{"formula": "zinc-blende boron phosphide", "xc": "GGA-PBE", "hole eff. mass (directional harmonic avg.) [m0]": 0.277}
{"formula": "aluminum nitride", "case": "+2% biaxial strain in the (0001) plane, other dimensions held", "xc": "GLLB-SC", "hole eff. mass (directional harmonic avg.) [m0]": 0.707}
{"formula": "YNiSb", "sg": "No. 216", "xc": "LDA", "hole eff. mass (directional harmonic avg.) [m0]": 0.265}
{"formula": "Tl2SiF6", "sg": "Fm-3m", "case": "on the lattice of K2SiF6", "xc": "GLLB-SC", "hole eff. mass (directional harmonic avg.) [m0]": 1.737}